[SOGGA] AuMo₂C [R-3m], using the Nb₂AuC cell parameters: mean density of states in a window of roughly ±0.2 eV centred on EF = 0.688 states/eV per atom, ⟨vF⟩ = 3.845 10⁵ m/s
[r²SCAN] Ga₃AgSr₂ [Pmm2]: mean density of states in a window of roughly ±0.2 eV centred on EF = 0.533 states/eV per atom, ħω_p (directional average) = 4.154 eV, direction-averaged ρλ = 17.53 10⁻¹⁶ Ω m²
[HSE06] Sn₂V₅Zr [P-4m2]: mean density of states in a window of roughly ±0.2 eV centred on EF = 0.711 states/eV per atom
[GAM] alpha-ThSi2-type lanthanum disilicide (remark: doubtful: it relaxed to a cell whose proportions differ from the given one's by over 8%): mean density of states in a window of roughly ±0.2 eV centred on EF = 0.598 states/eV per atom